DFT results

| Crystal | Space group | System | Functional | Remark | Result |
|---|---|---|---|---|---|
| trigonal copper oxide Cu3O | P-31m | at 12 GPa | hybrid DFT (HSE06) | - | lowest q = 0 optical phonon frequency ν_opt (minus sign if imaginary) 107.6 cm^-1 |
| tetragonal hafnium titanium phosphide HfTiP | P4/nmm | - | DFT (PBEsol) | - | near-Fermi-level density of states (DOS, window half-width ≈ 0.4 eV) 0.524 states/eV per atom; ω_max(Γ) of the simulation cell 400.1 cm^-1 |
| rhombohedral Pd3SeS5 | R3 | - | HSE06+D3(BJ) | without LO-TO splitting | ω_max(Γ) 343 cm^-1 |
| monoclinic magnesium beryllium selenide MgBeSe2 | Cm | - | DFT (PBEsol) | - | volume 21.1 Å3/atom |